DFT results

Compound; Symmetry; Case; Theory; Remark; Result
TiSi2 (titanium silicide); Fddd; tin diffusion via vacancies, on Si's site, paired with a vacancy of Si, axes a < b < c; PBEsol on r2SCAN geometries; not checked against measurements; solute–vacancy binding enthalpy at 0 K (positive when the pair is bound) 0.40 eV
cubic Sc2O3; Ia-3; v_{O} center, charge 0, atom: Sc with 5 O at 2.07 to 2.15 Å, 2.2 Å from the defect; DFT-r2SCAN; leaves out electrons in basins with no nucleus; "QTAIM atomic charge of Sc in the ground state 1.82 e; shift in the QTAIM atomic charge of Sc from its value in the defect-free crystal -0.25 e"